{"formula": "LaAg2CuF8", "sg": "No. 2", "xc": "r2SCAN", "remark": "has imaginary modes; may be too low, without LO-TO splitting", "highest phonon frequency [cm-1]": 548}